Be3PbO4 (P-62c), neutral missing O atom (v_O)
functional: r2SCAN meta-GGA
vacancy-induced change in total magnetic moment: 0.00 Bohr magnetons

Be8Ag4Si3O16 (P-3m1), neutral missing O atom (v_O)
functional: HSE06 hybrid DFT
vacancy-induced change in total magnetic moment: 0.00 Bohr magnetons